Calculated properties

wurtzite InSb / PET-OMat-S+D3(BJ) (machine-learned potential) / bulk modulus 38 GPa; vs observed: InSb (F-43m): bulk modulus = 46.9 GPa (298 K, from single-crystal elastic constants)
Ba3P (space group P63/mcm) / MACE-MPA-0 (machine-learned potential) / bulk modulus 7 GPa
Si4Ta3Zr (space group Pmmm) / PET-OMat-S (machine-learned potential) / bulk modulus 155 GPa
Ta2CuAl5 (space group P4/mmm) / PET-MAD-S 1.6 (machine-learned potential) / bulk modulus 139 GPa
wurtzite MgO (space group P6_3mc), on the lattice of ZnO / MACE-MPA-0 (machine-learned potential) / bulk modulus 108 GPa; vs observed: unstrained MgO (phase not stated): bulk modulus = 165.7 GPa (100 K, adiabatic)
AuIn2 (space group Fm-3m) / PET-MAD-S 1.6 (machine-learned potential) / bulk modulus 63 GPa
Mo5Nb2Ti (space group Cm) / MACE-MPA-0 (machine-learned potential) / bulk modulus 253 GPa
trigonal Te / AM05 / bulk modulus 32 GPa; vs observed: bulk modulus = 23 GPa (298 K, isothermal)